Simulation summary

AlGaS2Se (space group Cmc21), -0.8% biaxial strain in the (010) plane by r2SCAN+D3(BJ) (remark: doubtful) => electron effective mass 0.50 electron masses